Calculated properties

We ran r²SCAN on Ga₄NP₂As (P3m1) (P3m1 ordering, 30% unlike pairs) and found that its energy difference ΔE with respect to the P3m1 arrangement having 20% dissimilar-atom pairs is -0.762 meV/atom.

We ran r2SCANh on ZnCdMg₂S₄ (P3m1) (P3m1 ordering, 10% unlike pairs) (remark: doubtful: it includes the strain energy of another functional's geometry) and found that its energy difference ΔE with respect to the P3m1 arrangement having 20% dissimilar-atom pairs is -0.149 meV/atom.

When WHfSi₂C₄ (P3m1) (P3m1 ordering, 10% unlike pairs) is calculated with vdW-DF2 (remark: doubtful: it includes the strain energy of another functional's geometry), the energy difference ΔE with respect to the P3m1 arrangement having 20% dissimilar-atom pairs is -20.77 meV/atom.

We ran BEEF-vdW on ZrNb2Si2C5 (P3m1) (P3m1 order with 30% unlike pairs) (remark: doubtful: it includes the strain energy of another functional's geometry) and found that its energy difference ΔE with respect to the P3m1 arrangement having 20% dissimilar-atom pairs is 20.41 meV/atom.